compound	system	theory	remark	mixing enthalpy ΔH_mix with respect to TiSSe and TiSTe in the same 2D structure [meV per atom]
ordered TiSTe0.25Se0.75	sheet	CHGNet 0.3.0 (machine-learned potential)	doubtful: the cell and its end members may not have kept one structure	-2.715